Simulation summary

low-density amorphous InGaZnO4 (5.53 g/cm³), O atom (neighbours Ga at 1.84 Å (which has 4 O), Zn at 1.89 Å (4 O), Zn at 1.95 Å (4 O)), undefected host, quenched structure no. 8, broadening width 1 eV, energies corrected to reproduce the experimental peak in ZnO by r2SCAN with half a core hole (remark: not checked against measurements; a learned potential made the glass) -> oxygen K-shell absorption cross-section σ at the spectrum's only peak 1.38 Mb
a-InGaZnO (In:Ga:Zn = 1:3:6), O atom (neighbours Ga at 1.84 Å (which has 4 O), Ga at 1.89 Å (4 O), Zn at 2.01 Å (5 O)), undefected host, quenched structure no. 5, broadening width 1 eV, energies corrected to reproduce the experimental peak in ZnO by r2SCAN with half a core hole (remark: not checked against measurements; a learned potential made the glass) -> O K-edge XANES peak height (absolute cross section, peak 1 of 2) 1.41 Mb, oxygen K-edge photoabsorption cross section at peak 2 of 2 0.67 Mb
amorphous In-Ga-Zn oxide (In:Ga:Zn = 1:1:2), O atom (neighbours In at 2.04 Å (which has 5 O), In at 2.12 Å (6 O), In at 2.23 Å (6 O), Zn at 2.25 Å (5 O); 3.05 Å from the defect) at an O vacancy (charge +2; the missing O was bonded to 2 In, 1 Ga and 1 Zn; nearest metals In at 2.3 Å, Zn at 2.5 Å, Ga at 2.8 Å, In at 2.8 Å and Ga at 3.0 Å), 1 eV broadening, energy scale calibrated to ZnO's measured peak by r2SCAN with a full core hole (remark: not checked against measurements; a learned potential made the glass) -> O K-edge XANES peak height (absolute cross section, peak 1 of 2) 0.89 Mb, oxygen K-edge photoabsorption cross section at peak 2 of 2 0.78 Mb
a-InGaZnO (In:Ga:Zn = 4:1:1), O atom (neighbours In at 2.09 Å (which has 4 O), In at 2.14 Å (5 O), In at 2.19 Å (5 O), In at 2.29 Å (6 O); 2.28 Å from the defect) at an O vacancy (charge +2; the missing O was bonded to 4 In; nearest metals In at 2.2 Å, In at 2.4 Å, In at 2.5 Å, In at 2.7 Å and In at 3.6 Å), convolved with a 1 eV broadening function, energies calibrated on the observed peak of ZnO by r2SCAN with half a core hole (remark: not checked against measurements; a learned potential made the glass) -> O K-edge XANES peak height (absolute cross section, peak 1 of 2) 1.32 Mb, oxygen K-edge photoabsorption cross section at peak 2 of 2 0.74 Mb
indium zinc oxide (amorphous, 1 In per 2 Zn), O atom (neighbours Zn at 1.97 Å (which has 4 O), Zn at 1.99 Å (4 O), Zn at 2.09 Å (4 O), In at 2.16 Å (5 O)), undefected host, quenched structure no. 4, broadening width 1 eV, energies corrected to reproduce the experimental peak in ZnO by r2SCAN with half a core hole (remark: not checked against measurements; a learned potential made the glass) -> O K-edge XANES peak height (absolute cross section, peak 1 of 2) 0.94 Mb, oxygen K-edge photoabsorption cross section at peak 2 of 2 1.11 Mb
amorphous Ga2O3, mean spectrum of 8 random O atoms, defect-free, quenched sample 7, 1 eV broadening, energy scale calibrated to ZnO's measured peak by r2SCAN with half a core hole (remark: not checked against measurements; a learned potential made the glass) -> O K-edge XANES peak height (absolute cross section, peak 1 of 2) 0.96 Mb, oxygen K-edge photoabsorption cross section at peak 2 of 2 0.98 Mb
amorphous In-Ga oxide (In:Ga = 2:1), O atom (neighbours Ga at 1.92 Å (which has 5 O), Ga at 1.94 Å (4 O), In at 2.06 Å (5 O)), defect-free, quenched sample 5, 1 eV broadening, energy scale calibrated to ZnO's measured peak by LAK with a full core hole on r2SCAN geometries (remark: not checked against measurements; a learned potential made the glass) -> O K-edge XANES peak height (absolute cross section, peak 1 of 2) 1.20 Mb, oxygen K-edge photoabsorption cross section at peak 2 of 2 0.83 Mb
amorphous In-Ga-Zn oxide (In:Ga:Zn = 2:1:3), O atom (neighbours In at 2.00 Å (which has 6 O), In at 2.10 Å (6 O), In at 2.10 Å (5 O); 3.4 Å from the defect) at an O vacancy (charge 0; the missing O was bonded to 2 In and 2 Zn; nearest metals Zn at 1.6 Å, In at 1.7 Å, In at 2.4 Å, Zn at 2.4 Å and Zn at 3.7 Å), 1 eV broadening, energy scale calibrated to ZnO's measured peak by r2SCAN with a full core hole (remark: not checked against measurements; a learned potential made the glass) -> O K-edge XANES peak height (absolute cross section, peak 1 of 2) 1.00 Mb, oxygen K-edge photoabsorption cross section at peak 2 of 2 0.79 Mb
amorphous In-Zn oxide (In:Zn = 1:5), O atom (neighbours Zn at 1.96 Å (which has 4 O), Zn at 1.98 Å (4 O), Zn at 2.13 Å (4 O), In at 2.17 Å (5 O); 2.84 Å from the defect) at an O vacancy (charge 0; the missing O was bonded to 4 Zn; nearest metals Zn at 1.7 Å, Zn at 1.9 Å, Zn at 2.1 Å, Zn at 2.8 Å and Zn at 2.9 Å), 1 eV broadening, energy scale calibrated to ZnO's measured peak by r2SCAN with half a core hole (remark: not checked against measurements; a learned potential made the glass; it may ionize in a larger cell) -> O K-edge XANES peak height (absolute cross section, peak 1 of 5) 0.95 Mb, oxygen K-edge photoabsorption cross section at peak 2 of 5 1.05 Mb, O K-edge NEXAFS cross section at the 3rd of 5 maxima 1.09 Mb, photoabsorption cross-section σ at O K-edge peak 4 of 5 0.55 Mb, photoabsorption cross-section σ at O K-edge peak 5 of 5 0.46 Mb
a-InGaZnO (In:Ga:Zn = 2:2:1), O atom (neighbours Ga at 1.84 Å (which has 4 O), Ga at 1.88 Å (4 O), In at 2.14 Å (6 O)), undefected host, quenched structure no. 8, broadening width 1 eV, energies corrected to reproduce the experimental peak in ZnO by LAK with a full core hole on r2SCAN geometries (remark: not checked against measurements; a learned potential made the glass) -> oxygen K-shell absorption cross-section σ at the spectrum's only peak 0.98 Mb
gallium zinc oxide (amorphous, 1 Ga per 1 Zn), O atom (neighbours Ga at 1.85 Å (which has 4 O), Ga at 1.96 Å (5 O), Zn at 2.01 Å (4 O), Ga at 2.18 Å (5 O)), undefected host, quenched structure no. 5, broadening width 1 eV, energies corrected to reproduce the experimental peak in ZnO by r2SCAN with half a core hole (remark: not checked against measurements; a learned potential made the glass) -> O K-edge XANES peak height (absolute cross section, peak 1 of 2) 0.99 Mb, oxygen K-edge photoabsorption cross section at peak 2 of 2 1.25 Mb
amorphous Ga-Zn oxide (Ga:Zn = 1:2), O atom (neighbours Zn at 1.85 Å (which has 4 O), Zn at 1.88 Å (4 O), Zn at 1.89 Å (4 O)), defect-free, quenched sample 7, 1 eV broadening, energy scale calibrated to ZnO's measured peak by LAK with a full core hole on r2SCAN geometries (remark: not checked against measurements; a learned potential made the glass) -> O K-edge XANES peak height (absolute cross section, peak 1 of 4) 0.77 Mb, oxygen K-edge photoabsorption cross section at peak 2 of 4 0.86 Mb, O K-edge NEXAFS cross section at the 3rd of 4 maxima 0.43 Mb, photoabsorption cross-section σ at O K-edge peak 4 of 4 0.47 Mb
a-InGaZnO (In:Ga:Zn = 1:1:4), O atom (neighbours Ga at 1.83 Å (which has 4 O), Zn at 1.92 Å (4 O), In at 2.09 Å (6 O)), undefected host, quenched structure no. 6, broadening width 1 eV, energies corrected to reproduce the experimental peak in ZnO by LAK with a full core hole on r2SCAN geometries (remark: not checked against measurements; a learned potential made the glass) -> O K-edge XANES peak height (absolute cross section, peak 1 of 2) 1.10 Mb, oxygen K-edge photoabsorption cross section at peak 2 of 2 0.59 Mb
indium gallium oxide (amorphous, 1 In per 5 Ga), O atom (neighbours Ga at 1.84 Å (which has 4 O), Ga at 1.88 Å (6 O), Ga at 1.98 Å (6 O)), no defects, quench no. 3, restructured to lower energy, spectral broadening 1 eV, energy calibration based on the experimental peak position of ZnO by r2SCAN with a full core hole (remark: not checked against measurements; a learned potential made the glass) -> O K-edge XANES peak height (absolute cross section, peak 1 of 2) 0.96 Mb, oxygen K-edge photoabsorption cross section at peak 2 of 2 1.21 Mb
indium zinc oxide (amorphous, 1 In per 3 Zn), O atom (neighbours Zn at 2.02 Å (which has 4 O), Zn at 2.03 Å (4 O), In at 2.20 Å (5 O), In at 2.24 Å (6 O)), undefected host, quenched structure no. 6, broadening width 1 eV, energies corrected to reproduce the experimental peak in ZnO by r2SCAN with a full core hole (remark: not checked against measurements; a learned potential made the glass) -> O K-edge XANES peak height (absolute cross section, peak 1 of 4) 0.98 Mb, oxygen K-edge photoabsorption cross section at peak 2 of 4 0.80 Mb, O K-edge NEXAFS cross section at the 3rd of 4 maxima 0.72 Mb, photoabsorption cross-section σ at O K-edge peak 4 of 4 0.42 Mb
indium zinc oxide (amorphous, 2 In per 1 Zn), O atom (of a hydroxyl; neighbours Zn at 2.06 Å (which has 4 O), In at 2.23 Å (6 O), In at 2.31 Å (6 O); H at 0.980 Å; 0.98 Å from the defect) at interstitial H (charge +1; as a hydroxyl; nearest metals In at 2.6 Å, Zn at 2.6 Å, In at 2.7 Å, In at 3.1 Å and In at 3.2 Å), convolved with a 1 eV broadening function, energies calibrated on the observed peak of ZnO by r2SCAN with half a core hole (remark: not checked against measurements; a learned potential made the glass; includes a lasting rearrangement of the glass) -> oxygen K-shell absorption cross-section σ at the spectrum's only peak 1.16 Mb